rev-vdW-DF2 gives the reaction Ru(dmpd)* → Ru* + dmpd* on Ru(10-15) (dmpd: 2,4-dimethylpentadienyl) (remark: this method missed its lab check; an earlier saddle may be higher) a barrier height from the adsorbed reactant to the transition state of 0.26 eV. r²SCAN+rVV10//rev-vdW-DF2 gives COOH* → CO* + OH* on Al-terminated RuAl(100) (remark: the same calculation in rev-vdW-DF2 missed its lab check) a barrier height from the adsorbed reactant to the transition state of 0.57 eV. rev-vdW-DF2 predicts that the reaction Ta(NH)* → Ta* + NH* on N-terminated ε-TaN(10-11) (remark: this method missed its lab check; the saddle has no imaginary mode on a rigid slab; the barrier may be far too high, as the path may not begin at the reactant's lowest pose) has a barrier height from the adsorbed reactant to the transition state of 1.07 eV. optB88-vdW//rev-vdW-DF2 gives the reaction CH2CCHCCH* → CH2CCHC* + CH* on Ni/Si-terminated NiSi(010) (axes b < a < c) (remark: the same calculation in rev-vdW-DF2 missed its lab check) a barrier height from the adsorbed reactant to the transition state of 1.61 eV and an Ea,app (from the gas-phase reactant) of -2.68 eV.